Relaxed structures from a DFT study of these cases:
- perovskite SrTiO3 with 6 Ca for Sr and 6 Hf for Ti in 8 formula units; one quasi-random cell, stress-free
- perovskite CaHfO3; stress-free

They can include metastable forms, forms that only their symmetry keeps from distorting, and reference structures, such as a clean host or a free molecule. Many lattices were held, and may come from another functional. Learned potentials proposed many of the starting structures, and made any amorphous part.

A crystal, started in the perovskite structure (6 Ca, 6 Hf, 24 O, 2 Sr and 2 Ti atoms), loosely relaxed in PBEsol with the lattice free:
40
Lattice="7.9223 0.0026 -0.0901 0.0026 7.9519 0.004 -0.0901 0.004 7.9079" pbc="T T T"
O 5.604 1.636 -0.047
O 5.593 6.284 -0.03
Sr 7.711 0.026 0.071
Ca 3.926 0.009 0.213
O 1.895 7.952 1.425
O 7.863 2.235 1.581
O 5.56 3.902 1.62
O 7.863 5.664 1.602
Ti 5.893 2.109 1.876
Hf 2.004 1.993 1.953
Hf 1.988 5.963 1.959
Ti 5.946 6.094 1.957
O 6.276 7.882 2.165
O 4.039 1.638 2.265
O 4.032 6.242 2.29
O 2.179 3.975 2.51
Ca 0.018 3.981 3.667
Ca 4.226 4.021 3.688
O 6.256 2.364 3.78
O 6.234 5.551 3.794
O 1.621 1.481 3.902
O 1.61 6.507 3.903
Ca 3.684 0.005 3.982
Ca 7.719 0.052 4.028
O 5.579 0.009 5.306
O 3.889 2.452 5.413
O 3.886 5.546 5.433
O 1.366 3.995 5.56
Hf 5.844 1.996 5.805
Hf 5.85 5.986 5.827
Hf 1.939 2.013 5.872
Hf 1.926 5.98 5.872
O 7.848 1.605 6.099
O 7.843 6.393 6.11
O 2.496 0.019 6.204
O 6.057 3.985 6.265
Ca 4.059 4.022 7.66
Sr 0.054 3.984 7.801
O 2.278 2.465 7.872
O 2.263 5.523 7.873

A crystal, started in the perovskite structure (6 Ca, 6 Hf, 24 O, 2 Sr and 2 Ti atoms), loosely relaxed in PBEsol with the lattice free:
40
Lattice="7.9184 0.0033 0.0927 0.0033 7.9471 -0.0005 0.0927 -0.0005 7.9141" pbc="T T T"
O 2.365 1.58 0.03
O 2.38 6.439 0.036
O 5.599 2.269 0.149
Sr 0.131 0.032 0.192
O 5.601 5.595 0.153
Ca 4.145 0.062 0.322
O 2.455 3.982 1.673
O 6.074 7.871 1.71
O 7.864 2.252 1.806
O 7.874 5.669 1.807
Hf 2.01 1.996 2.037
Hf 2.028 5.976 2.024
Ti 5.921 2.095 2.128
Ti 5.965 6.077 2.066
O 1.579 0.009 2.36
O 4.036 1.64 2.402
O 4.043 6.237 2.448
O 5.753 3.893 2.492
Ca 3.806 4.014 3.83
Ca 7.789 4.038 3.804
O 6.295 1.544 3.974
O 1.68 2.535 3.98
O 1.667 5.497 3.986
O 6.328 6.306 3.984
Ca 4.322 7.944 4.055
Ca 0.159 7.927 4.18
O 2.358 0.019 5.354
O 4.062 2.474 5.596
O 4.057 5.502 5.599
O 6.533 3.968 5.756
Hf 2.087 2.002 5.932
Hf 6.005 1.986 5.994
Hf 2.09 5.982 5.955
Hf 6.002 5.954 6.02
O 0.085 1.568 6.204
O 0.081 6.392 6.228
O 5.471 7.942 6.256
O 1.88 3.993 6.516
Ca 3.947 3.961 7.761
Sr 7.79 3.973 7.974

A crystal, started in the perovskite structure (6 Ca, 6 Hf, 24 O, 2 Sr and 2 Ti atoms), relaxed in PBEsol with the lattice free:
40
Lattice="7.9118 -0.0921 -0.0128 -0.0921 7.9664 0.0176 -0.0128 0.0177 7.8994" pbc="T T T"
Ca 4.158 3.86 0.005
O 2.348 0.011 1.48
O 7.809 1.624 1.566
O 6.135 3.859 1.632
O 3.928 5.57 1.567
Hf 1.942 2.001 1.903
Ti 5.895 2.067 1.907
Hf 1.899 5.99 1.932
Ti 5.785 6.034 1.947
O 5.489 7.839 2.211
O 3.977 2.277 2.289
O 7.76 6.206 2.265
O 1.59 3.989 2.373
Ca 7.622 0.089 3.779
Ca 3.833 0.272 3.813
O 6.331 2.099 3.783
Ca 3.703 4.137 3.815
Ca 7.62 4.125 3.806
O 5.601 5.478 3.798
O 1.684 1.396 3.854
O 2.489 6.293 3.875
O 3.907 2.38 5.331
O 1.487 4.011 5.374
O 7.808 6.353 5.44
O 5.367 7.912 5.498
Hf 5.851 1.945 5.83
Hf 1.94 2.019 5.816
Hf 5.808 5.929 5.824
Hf 1.903 6.007 5.826
O 6.233 3.935 6.092
O 7.85 1.571 6.154
O 3.855 5.482 6.245
O 2.398 0.033 6.271
O 2.215 2.548 7.817
Sr 0.005 3.85 7.846
O 1.467 5.756 7.837
O 5.434 1.74 7.864
O 6.022 6.233 7.888
Ca 4.005 7.754 7.887
Sr 0.013 7.866 7.859

A crystal, started in the perovskite structure (6 Ca, 6 Hf, 24 O, 2 Sr and 2 Ti atoms), relaxed in r2SCAN+rVV10 with the lattice free:
40
Lattice="7.9189 -0.085 -0.0116 -0.085 7.9688 0.0151 -0.0116 0.0152 7.9081" pbc="T T T"
O 2.347 0.014 1.489
O 7.818 1.635 1.58
O 6.141 3.867 1.648
O 3.936 5.58 1.569
Hf 1.946 2.004 1.906
Ti 5.899 2.068 1.911
Hf 1.908 5.994 1.932
Ti 5.795 6.032 1.946
O 5.503 7.846 2.197
O 3.982 2.281 2.287
O 7.775 6.211 2.26
O 1.6 3.992 2.369
Ca 7.637 0.092 3.785
Ca 3.842 0.267 3.819
O 6.327 2.097 3.789
Ca 3.713 4.139 3.825
Ca 7.634 4.126 3.813
O 5.609 5.501 3.8
O 1.693 1.409 3.859
O 2.484 6.297 3.877
O 3.914 2.385 5.357
O 1.498 4.012 5.384
O 7.822 6.355 5.45
O 5.382 7.917 5.52
Hf 1.943 2.019 5.824
Hf 5.861 1.95 5.834
Hf 5.82 5.933 5.828
Hf 1.911 6.01 5.831
O 6.247 3.94 6.079
O 7.859 1.575 6.15
O 3.866 5.485 6.235
O 2.402 0.033 6.27
O 2.215 2.539 7.826
O 1.49 5.758 7.843
O 5.454 1.751 7.873
Sr 0.001 3.863 7.856
Ca 4.145 3.88 7.906
O 6.037 6.216 7.893
Ca 4.018 7.761 7.892
Sr 0.01 7.871 7.868

A crystal, started in the perovskite structure (6 Ca, 6 Hf, 24 O, 2 Sr and 2 Ti atoms), relaxed in LDA with the lattice free:
40
Lattice="7.8409 -0.0995 -0.0126 -0.0997 7.8865 0.0167 -0.0127 0.0168 7.8253" pbc="T T T"
Ca 4.131 3.809 0.014
O 2.342 0.012 1.458
O 7.733 1.597 1.543
O 3.887 5.506 1.544
O 6.078 3.825 1.613
Hf 1.922 1.98 1.886
Ti 5.837 2.027 1.889
Hf 1.875 5.93 1.918
Ti 5.73 5.955 1.926
O 5.429 7.767 2.189
O 3.939 2.264 2.277
O 7.682 6.144 2.254
O 1.562 3.948 2.369
Ca 7.537 0.084 3.744
O 6.282 2.075 3.746
Ca 3.799 0.278 3.766
O 1.661 1.357 3.817
Ca 3.654 4.098 3.777
Ca 7.537 4.08 3.771
O 5.541 5.405 3.759
O 2.488 6.231 3.84
O 3.869 2.358 5.259
O 1.462 3.969 5.31
O 7.732 6.291 5.378
O 5.299 7.824 5.428
Hf 5.793 1.917 5.774
Hf 1.922 1.995 5.761
Hf 1.882 5.946 5.77
Hf 5.748 5.862 5.767
O 6.184 3.889 6.036
O 7.775 1.537 6.101
O 2.387 0.032 6.23
O 3.813 5.412 6.205
O 2.197 2.537 7.743
O 5.369 1.713 7.792
Sr 0.001 3.802 7.773
O 1.437 5.695 7.765
O 5.966 6.168 7.814
Ca 3.972 7.65 7.817
Sr 0.015 7.78 7.786
